According to OFR2, Au8In2Bi (P-1) (biaxial ε_∥ = +0.8%, (100) plane) has a mean density of states in a window of roughly ±0.4 eV centred on E_F of 0.324 states/eV per atom.